Computed values

At the HSE06 level, BaGa2SiSe6 (space group P1, #1) shows a calculated bandgap energy of 3.04 eV. When BaGa2SiSe6 (trigonal, R3) is measured, the band gap is 2.88 eV. At the r²SCAN level, the (001) surface plane of Y4P3S (space group I4/mmm, #139) shows a molecular NH3 adsorption energy (DFT, r2SCAN) of -0.90 eV.